Computed values

Compound  Symmetry  Case  Method  Remark  Result
CrMoV2  Fm-3m, #225  -  HSE06  -  density of states within about 0.2 eV of the Fermi level 0.645 states/eV per atom; mean Fermi velocity 6.419 10⁵ m/s
NiNbSi2(100) surface  P4/nmm, #129  7.1 Å film  HSE06  -  density of states within about 0.2 eV of the Fermi level 0.322 states/eV per atom; spin polarisation near the Fermi level 3.91 %; largest spin moment on one atom 0.452 μB
CoPt  I41/amd  (101) surface, 10.0 Å film  LDA  -  density of states within about 0.2 eV of the Fermi level 1.542 states/eV per atom; spin polarisation near the Fermi level -61.26 %; largest spin moment on one atom 1.930 μB
PbZnYb  -  (10-10)-oriented slab, about 8 Å thick, with Cd for the outermost Zn  HSE06  doubtful  density of states within about 0.2 eV of the Fermi level 0.486 states/eV per atom
AlB2-type TaB2(11-20) surface  -  6.2 Å film  PBEsol  -  density of states within about 0.2 eV of the Fermi level 0.226 states/eV per atom
Al8Rh  I4/mmm, #139  -  OFR2  -  density of states within about 0.2 eV of the Fermi level 0.477 states/eV per atom
Au8Al  I4/mmm  (101) surface, 3.6 Å film  r2SCAN  doubtful  density of states within about 0.2 eV of the Fermi level 0.374 states/eV per atom
SnAg8(001) surface  I4/mmm, #139  8.1 Å film  r2SCAN  doubtful  density of states within about 0.2 eV of the Fermi level 0.212 states/eV per atom